crystal & symmetry & system & method & result \\
\hline
MoSnO4 & Cmmm & +3.6% shear strain between [010] and [100] & PBEsol & DOS near EF (about ±0.4 eV) 0.439 states/eV per atom; maximum site-projected spin moment 1.373 Bohr magnetons \\
BaMoS4 & I41/a & -2% uniaxial strain along [001] & r2SCAN & a 6.529 angstrom; length of lattice vector c 16.01 angstrom; ρ 3.519 g/cm3; mean NN distance 2.366 angstrom; d_min(Ba–first shell) 3.257 angstrom; distance from barium to the furthest atom in its first coordination sphere 3.279 angstrom \\
Hf2Ta3WC6 & Cm & -1% biaxial strain in the (001) plane & PBE & DOS near EF (about ±0.4 eV) 0.319 states/eV per atom; energy difference ΔE with respect to the unstrained lattice 4.519 meV atom⁻¹; average in-plane stress (tensile positive) -6.218 GPa \\
CuO2 & Cmcm & - & vdW-DF & ΔEf -0.17 eV atom⁻¹ \\
KCoO2 & I-42d & - & LDA & maximum site-projected spin moment 2.320 Bohr magnetons \\
B1 SiC & - & - & rev-vdW-DF2 & DOS near EF (about ±0.2 eV) 0.147 states/eV per atom; energy relative to the R-3m phase -19.83 meV atom⁻¹ \\
TaP & P-6m2 & -0.75% biaxial strain in the (11-20) plane & PET-OMat-S (machine-learned potential) & energy difference ΔE with respect to the unstrained lattice 2.368 meV atom⁻¹; average in-plane stress (tensile positive) -3.064 GPa \\
Ti2Nb3Mo3 & Pmm2 & - & r2SCAN & theoretical bandgap 0.00 eV \\